First-principles data

Calculations on ordered Si0.5Ge0.5 (No. 166) (-1% axial strain in the [11-20] direction) with PET-OMat-S (machine-learned potential) yield a lowest optical phonon at the zone centre (negative if imaginary) of 75.56 cm⁻¹.
With r²SCAN, we obtain for IIn (No. 63) a lowest optical phonon at the zone centre (negative if imaginary) of 18.01 cm⁻¹.
Calculations on ZrO2 (P42/nmc) (at 2.5 GPa) with PET-OMat-S+D3(BJ) (machine-learned potential) yield a lowest optical phonon at the zone centre (negative if imaginary) of 123.8 cm⁻¹.
With MACE-MPA-0 (machine-learned potential), we obtain for NaO2Sc (No. 141) a lowest optical phonon at the zone centre (negative if imaginary) of 107.2 cm⁻¹.